2H-aluminum nitride, Ca-for-Al substitution complexed with an Y-for-Al substitution, charge +1, spin 1, about Cs symmetry, nucleus: N with 4 Al at 1.85 to 1.90 Å, 2.79 Å from the atom with the most spin, mean of 2 alike / r²SCAN on HSE06 geometries (remark: in a test radical the isotropic part was over 25% off the all-electron value) / a_iso(¹⁴N): 2.57 MHz / ¹⁴N dipolar HFCC A_dip (A∥ = A_iso + 2A_dip): 1.99 MHz